Calculated properties

Compound & Case & Functional & Remark & Result \\
\hline
polar orthorhombic (Pca21) ZrO2 with Y on 6.25% of the cation sites and compensating vacancies on 1.56% of the O sites & (111) film at -2% biaxial strain, one quasi-random Zr30Y2O63 cell & r2SCAN+rVV10 & - & V/N$_{cation}$ 33.54 Å3; avg. polar displacement of anions vs. ideal fluorite lattice sites 0.277 Å; σ$_{in}$-plane, mean (+ tensile, − compressive) -7.6 GPa \\
Er-doped wurtzite GaN with Er on 33.3% of cation sites & stress-free, single Ga$_{32}$Er$_{16}$N$_{48}$ special quasirandom structure, collective polarization reversal through the hexagonal-BN-like intermediate & r2SCAN+rVV10 & 4f levels left out & V‡ per cation site 25.63 Å3; transition-state c/a ratio 1.352; calculated VBM–CBM gap (at the transition state) 1.48 eV \\
antipolar orthorhombic Pbca HfO$_{2}$ with 1.56% uncompensated O vacancies on the O sites & in its most stable orientation for a coherent match to the (001) plane of the polar polymorph under -2% biaxial strain, Hf$_{32}$O$_{63}$ supercell & r2SCAN+rVV10 & - & V/N$_{cation}$ 32.89 Å3; σ$_{in}$-plane, mean (+ tensile, − compressive) 0.9 GPa \\
polar orthorhombic (Pca21) HfO2 with Mg on 3.12% of the cation sites and compensating vacancies on 1.56% of the O sites & (001) film at -2% biaxial strain, one quasi-random Hf31MgO63 cell & r2SCAN+rVV10 & - & V/N$_{cation}$ 32.21 Å3; avg. polar displacement of anions vs. ideal fluorite lattice sites 0.288 Å; σ$_{in}$-plane, mean (+ tensile, − compressive) -10.2 GPa \\